Rb2KUO4 (C2/m) / r2SCAN+U / Rb-site Vzz -7.28 ×10²¹ V/m² / Rb-site field-gradient asymmetry parameter 0.24 / magnitude of CQ(Rb) 23.5 MHz / highest zero-field quadrupole resonance frequency of the Rb nuclei 11.9 MHz / K-site Vzz -5.30 ×10²¹ V/m² / K-site field-gradient asymmetry parameter 0.48
AlGa₂Ti (I4̄m2) / r2SCAN / Ti-site Vzz -1.83 ×10²¹ V/m² / Ti-site field-gradient asymmetry parameter 0.00 / magnitude of CQ(Ti) 11.0 MHz / highest zero-field quadrupole resonance frequency of the Ti nuclei 2.35 MHz / Al-site Vzz -1.10 ×10²¹ V/m² / Al-site field-gradient asymmetry parameter 0.00
Sr3CuNb2O9 (C2/m) / r2SCAN+U / Cu-site Vzz -20.0 ×10²¹ V/m² / Cu-site field-gradient asymmetry parameter 0.03 / magnitude of CQ(Cu) 106 MHz / highest zero-field quadrupole resonance frequency of the Cu nuclei 53.1 MHz / Nb-site Vzz -1.64 ×10²¹ V/m² / Nb-site field-gradient asymmetry parameter 0.39
C9H5FN2O3 (P21/c) / r2SCAN+rVV10 / F-site Vzz 27.4 ×10²¹ V/m² / F-site field-gradient asymmetry parameter 0.17
In₂Te₂Se (Cc) / r2SCAN+rVV10 / Se-site Vzz -33.2 ×10²¹ V/m² / Se-site field-gradient asymmetry parameter 0.30
W₂MnYO₈ (P1̄) / r2SCAN+U / Y-site Vzz -4.63 ×10²¹ V/m² / Y-site field-gradient asymmetry parameter 0.90 / Mn-site Vzz 3.91 ×10²¹ V/m² / Mn-site field-gradient asymmetry parameter 0.83 / magnitude of CQ(Mn) 31.2 MHz / highest zero-field quadrupole resonance frequency of the Mn nuclei 8.48 MHz
Zr₃Hf (Pmm2) / r2SCAN / Hf-site Vzz 9.58 ×10²¹ V/m² / Hf-site field-gradient asymmetry parameter 0.15 / magnitude of CQ(Hf) 780 MHz / highest zero-field quadrupole resonance frequency of the Hf nuclei 167 MHz
Ca2SiSe4 (Ama2) / r2SCAN+rVV10 / Si-site Vzz 0.54 ×10²¹ V/m² / Si-site field-gradient asymmetry parameter 0.93